Calculated properties

With MACE-MPA-0 (machine-learned potential), we obtain for Pt4P7Sb (#146) a lowest optical phonon at the zone centre (negative if imaginary) of 109.2 cm⁻¹. Calculations on GaAl3As4 (#38) (under uniaxial strain of -1.5% in the [100] direction) with DFT (PBEsol) yield a lowest optical phonon at the zone centre (negative if imaginary) of 60.92 cm⁻¹. With DFT (PBE), we obtain for TaIrCo2 (P4/mmm) (+1.12% shear strain between [110] and [001]) a lowest optical phonon at the zone centre (negative if imaginary) of 122.7 cm⁻¹. With DFT (PBEsol), we obtain for Mg2ZnO3 (P-3m1) (+1% biaxial strain in the (0001) plane) a lowest optical phonon at the zone centre (negative if imaginary) of 138.1 cm⁻¹, a mean electronic relative permittivity of 3.751, a long-wavelength refractive index (mean over directions) of 1.937 and a birefringence (extraordinary less ordinary index) of -0.029. With GFN1-xTB (tight binding), we obtain for GeBi2Te4 (#166) (-3% biaxial strain in (0001), no Poisson relaxation) a lowest optical phonon at the zone centre (negative if imaginary) of -150.7 cm⁻¹. With DFT (PBE), we obtain for Zn3SSe2 (#119) a lowest optical phonon at the zone centre (negative if imaginary) of 64.01 cm⁻¹. Calculations on Mg2TiO4 (magnesium orthotitanate) (#227) (lattice parameters set to Mg2SiO4 values) with r2SCAN meta-GGA yield a lowest optical phonon at the zone centre (negative if imaginary) of 218.9 cm⁻¹, a mean electronic relative permittivity of 3.570, a long-wavelength refractive index (mean over directions) of 1.889 and a birefringence (extraordinary less ordinary index) of 0.000. As measured, unstrained Mg2TiO4 (cubic, Fd-3m) has a refractive index of 1.959 (at 589 nm). With DFT (PBEsol), we obtain for YScIn2N4 (Pmmm) (+1% uniaxial strain along [001]) a lowest optical phonon at the zone centre (negative if imaginary) of 102.9 cm⁻¹. Calculations on B6N5Sb (Cm) with GFN1-xTB (tight binding) yield a lowest optical phonon at the zone centre (negative if imaginary) of 123.1 cm⁻¹. With r2SCAN meta-GGA, we obtain for Pb2CGe (#115) a lowest optical phonon at the zone centre (negative if imaginary) of 46.62 cm⁻¹. With PET-MAD-S 1.6 (machine-learned potential), we obtain for C54 RuAl2 (under uniaxial strain of +2% in the [100] direction) a lowest optical phonon at the zone centre (negative if imaginary) of 116.3 cm⁻¹. Calculations on a two-dimensional structure of ZrTiSe2Te2 (in-plane εxx = εyy = +1.5%) with DFT (PBE) yield a lowest optical phonon at the zone centre (negative if imaginary) of 48.21 cm⁻¹.